Simulation summary

Q: What does r²SCAN give for Ir impurity at the coincidence-matched Cu(111)/Ta(110) (bcc) heterointerface (most favourable solute site, one atom per 0.78 nm² of interface, 14:10 surface-cell matching, twisted by 10.2°, Ta lattice strained 3.1% and -2.7%) (remark: an idealized interface, with no sites tried inside the Ta)?
A: The shortest Ir-Ta distance from the solute is 2.55 Å, the shortest Ir-Cu distance from the solute is 2.55 Å, the Bader charge of the Ir solute is -1.13 e and the Voronoi volume of the Ir solute is 13.6 Å³.